Simulation summary

C on the Si site at the (101) twin boundary in MnP-type NiSi, one solute atom per 1.01 nm²; r2SCAN (remark: not checked against measurements; the solute relaxes over 1 Å off that site); lowest segregation energy, referenced to a substitutional site in bulk NiSi (negative values favour segregation): -0.46 eV